Task: estimate the LAK on r2SCAN geometries result for an In atom (bonded to 6 O at 2.08 to 2.58 Å) in amorphous InGaZnO4 (defect-free, quenched sample 3) (remark: such values missed their lab check, which had only other elements; a learned potential made the glass).
Answer: C_Q(¹¹⁵In) 396 MHz